DFT results

crystal & system & theory & remark & log10(k_rev/s⁻¹) at 300 °C, per site at unit coverages \\
\hline
SiHCl3* → SiHCl2* + Cl* on Mo-precovered, Si-terminated tetragonal MoSi2(112) (19.4 Mo/nm²) & 1.24 nm² cell & harmonic transition-state theory on r²SCAN+rVV10//rev-vdW-DF2 & the same calculation in rev-vdW-DF2 missed its lab check on clean surfaces' barriers; the surface itself rearranges; the layer rearranges into a lower form than its reference; a pose with a barely broken bond is lower; an adsorbed state may be short-lived; no saddle was found on the path; further bonds break past the saddle & -20.9 \\
the reaction CH* → C* + H* on Ni-terminated δ-Ni2Si(100) (axes b < a < c) precovered with 13.4 Si per nm² & 1.05 nm² cell & harmonic transition-state theory on optB88-vdW//rev-vdW-DF2 & the same calculation in rev-vdW-DF2 missed its lab check on clean surfaces' barriers; the surface itself rearranges & 1.5 \\
the reaction CCC* → C2* + C* on Ni(111) & - & harmonic transition-state theory on r²SCAN+rVV10//rev-vdW-DF2 & the same calculation in rev-vdW-DF2 missed its lab check on barriers; the surface itself rearranges; a lower minimum than the products' lies just after the saddle & 1.7 \\
reaction Co(CH3CH(CH2)CH3)(tmeda)Cl* → Co(tmeda)Cl* + CH3CH(CH2)CH3* on Al/Co-terminated CoAl(110) & tmeda: tetramethylethylenediamine & harmonic transition-state theory on optB88-vdW//rev-vdW-DF2 & the same calculation in rev-vdW-DF2 missed its lab check on barriers; no saddle was found on the path; further bonds break past the saddle & 7.4 \\
the reaction N2H4* + I* → NH2NH* + HI* on Cu(111) & - & harmonic transition-state theory on optB88-vdW//rev-vdW-DF2 & the same calculation in rev-vdW-DF2 missed its lab check on barriers; the path's real top is probably higher; only an estimate, as no saddle converged & 12.3 \\
reaction Ir(cod)(Cp)* → Ir(cyclo[CCH2CH2CHCHCH2CH2CH])(Cp)* + H* on Ir(211) & cod: 1,5-cyclooctadiene & harmonic transition-state theory on rev-vdW-DF2 & this method missed its lab check on barriers; the barrier may be far too high, as the path may not begin at the reactant's lowest pose & -8.5 \\
reaction N2* → 2 N* on Al/Cu-terminated θ-CuAl2(101) & - & harmonic transition-state theory on RPBE//rev-vdW-DF2 & the surface itself rearranges & -10.8 \\
the reaction Si3H8* → SiH3SiHSiH3* + H* on Si-terminated TaSi2(10-12) precovered with 3.9 N(CH3)2 per nm² & 1.53 nm² cell & harmonic transition-state theory on rev-vdW-DF2 & this method missed its lab check on clean surfaces' barriers; the surface itself rearranges; the layer rearranges into a higher form than its reference, and a lower one may exist; an adsorbed state may be short-lived; the saddle has no imaginary mode on a rigid slab; the saddle is mainly another motion than the bond's breaking & -0.3 \\